DFT results

r2SCAN predicts that K₄Ta₃BiO₁₂ (Im3̄m, no. 229) has a m_e* of 0.28 mₑ.

SOGGA predicts that Au substituting for Ge in ilmenite-type ZnGeO3 (R-3) (1 in 8) has a total spin moment per cell of 0.999 Bohr magnetons and a maximum site-projected spin moment of 0.361 Bohr magnetons.

LDA gives a slab cut parallel to the (101) plane of CdO (thickness ~10 Å, Mg replacing the outermost Cd atoms) a valence band maximum below the vacuum level of 5.64 eV.

BEEF-vdW predicts that CrAl₂ (Cmcm, no. 63) has a near-Fermi-level density of states (DOS, window half-width ≈ 0.4 eV) of 0.461 states/eV per atom and a maximum site-projected spin moment of 1.941 Bohr magnetons.